A (10-10)-cut slab of Zr (about 11 Å thick) was studied in DFT-PBE, where its E_vac − EF equals 3.81 eV. The (100) surface of SrAuSi3 [I4mm] (8.8 Å film) was studied in DFT-PBEsol (remark: doubtful), where its electronic density of states near the Fermi level (within about 0.2 eV) equals 0.286 states/eV per atom. The (11-20) facet of rhombohedral ordered Ga0.5Al0.5As0.75Sb0.25 [R3m] (6.2 Å film) was studied in DFT-PBE, where its ionization potential equals 5.06 eV. The (001) facet of MnP-type PdSi (12.2 Å film) was studied in r2SCAN+rVV10+SOC (remark: doubtful: it includes the strain energy of another functional's geometry), where its surface energy γ equals 1.97 J/m². trigonal ordered Sn0.25Si0.75 [P-3m1] was studied in HSE03, where its computed Eg equals 0.33 eV. The (001) facet of cubic SnO2 [Pa-3] (7.7 Å film) was studied in DFT-PBE, where its ionization potential equals 7.41 eV. As measured, SnO2 (P42/mnm) has an ionisation energy of 7.9 eV. Within DFT-PBE, Sc on the Nb site in monoclinic ordered NbW0.5Mo0.5 [P2/m] (25% Sc) is found to have a lattice parameter a of 2.836 angstrom, a b lattice parameter of 4.547 angstrom, a c of 5.382 angstrom, an average nearest-neighbor distance at the 8-coordinate dopant site of 2.836 angstrom and a ΔV_atom/V_atom of 1.679 %. A sheet of SnBeS2 [Cm] (3 layers) was studied in HSE06@PBE (remark: doubtful), where its conduction band minimum below the vacuum level equals 4.34 eV. Within DFT-PBE, the (100) facet of monoclinic CoNiGeSi [P21] (4.6 Å film) is found to have an E_vac − EF of 4.59 eV. The (001) facet of monoclinic NiAl5 [P2/m] (19.4 Å film) was studied in DFT (r2SCAN) (remark: doubtful: the cells may differ in a second way, such as a distortion that only some of them made, so their differences needn't come from the stated change), where its E_vac − EF equals 4.13 eV. Within hybrid DFT (HSE06), the (11-20) facet of CuPt-ordered In0.5Ga0.5As [R3m] (4.2 Å film) is found to have an ionization potential of 5.57 eV. orthorhombic ordered In0.75Ga0.25P0.5Sb0.5 [Fmm2] was studied in DFT-PBE (remark: doubtful: it includes the strain energy of another functional's geometry), where its enthalpy of mixing ΔH_mix from the P-4m2 end members Ga2PSb and In2PSb equals 6.068 meV per atom. WMoSi4 [Cmmm] was studied in DFT (LDA), where its formation energy equals -0.52 eV per atom. A neutral Sn monovacancy in rhombohedral ordered Sn0.2Si0.8C [R3m] (40-atom cell) was studied in DFT-PBE (remark: doubtful: the moment doesn't fit the electron count, so bands are partly filled on this k-mesh), where its total magnetic moment per cell equals 1.123 μ_B and its maximum site-projected spin moment equals 0.349 μ_B. The (001) facet of lime (CaO) (14.2 Å film) was studied in HSE06@PBE, where its computed Eg equals 4.33 eV. Experimentally, bulk CaO (Fm-3m) has a band gap of 7.0 eV. Within DFT (LDA), a freestanding sheet of trigonal MoSeTe [P3m1] (1 layer) (remark: doubtful) is found to have a conduction band minimum below the vacuum level of 4.21 eV. A freestanding sheet of rhombohedral SbBr3 [R-3] (1 layer) was studied in PBE0@PBE, where its computed Eg equals 4.57 eV. Within DFT-PBE, InCu3O2 [R-3m] (remark: without LO-TO splitting) is found to have a maximum zone-center phonon frequency (no LO-TO splitting) of 594 cm^-1. Within WC, cubic Ba6N2BiAs [Fm-3m] (remark: doubtful: it includes the strain energy of another functional's geometry) is found to have an enthalpy of mixing ΔH_mix from the Pm-3m end members Ba3NBi and Ba3NAs of 5.003 meV per atom. hexagonal VTaC2 [P-6] was studied in r2SCAN+rVV10, where its electronic density of states near the Fermi level (within about 0.4 eV) equals 0.444 states/eV per atom. Within DFT-PBEsol, a (11-20) film of In2PSb (about 8 Å thick (on the ordered crystal's own axes), with N for the outermost P) is found to have an E_vac − EF of 4.30 eV. monoclinic Y3Ga2InN6 [Cm] was studied in DFT (r2SCAN), where its computed Eg equals 1.74 eV. Within GFN1-xTB (tight binding), a neutral Ge vacancy (site 2 of 2) in 4H-Ge [P63/mmc] (32-atom cell, from the pure elements) is found to have an E_form of 0.78 eV. Within DFT-PBEsol, a neutral Te monovacancy in rhombohedral SnCdSeTe [R3m] (28-atom cell) is found to have an electronic density of states near the Fermi level (within about 0.4 eV) of 0.208 states/eV per atom. rhombohedral Pd6Te5Se [R32] was studied in DFT-PBEsol, where its volume per atom equals 20.5 Å³ per atom. The (100) surface of TaW2Si6 [C2/m] (11.9 Å film) was studied in PET-OMat-S (machine-learned potential), where its surface energy γ equals 2.13 J/m². Within DFT-PBEsol, the (001) facet of beta-TaNO [P21/c] (10.3 Å film) is found to have an ionization potential of 6.98 eV. Within DFT-PBEsol, a (001)-cut slab of WSi2 (about 12 Å thick, with As for the outermost Si) is found to have an E_vac − EF of 4.90 eV. Within PBE+D3(BJ), N on the O site (next to 1 Ge and 2 Si) in orthorhombic ordered Ge0.5Si0.5O2 [Cmmm] (1 in 16) (remark: doubtful: it includes the strain energy of another functional's geometry) is found to have an energy of substitution of 4.07 eV. Al on the Sn site (next to 3 Ge and 1 Sn) in trigonal Sn2SiGe3 [P3m1] (1 in 12) was studied in PET-MAD-S 1.6 (machine-learned potential), where its energy of substitution equals -0.35 eV. The (001) facet of tetragonal Au [I4/mmm] (10.1 Å film) was studied in DFT (LDA) (remark: doubtful), where its electronic density of states near the Fermi level (within about 0.2 eV) equals 0.263 states/eV per atom. Within HSE06@PBE, neutral antisite Se on the Te sublattice (site 1 of 3) in trigonal ordered MoSe0.5Te1.5 [P3m1] (24-atom cell) is found to have a computed widest gap in the density of states around EF of 1.000 eV and a computed occupied-unoccupied gap of 1.000 eV.